Simulation summary

Formula; Symmetry; Case; Theory; Remark; ω_harm [cm-1]
4H-silicon carbide; P63mc, hexagonal; P(Si)–Sc(Si) pair, 4H polytype, charge 0, C1 symmetry, local vibrational mode: the only one, mostly of atoms other than the defect's P, in a phonon gap; HSE06 at r²SCAN's lattice; its lab check passed, but had no case like this; 692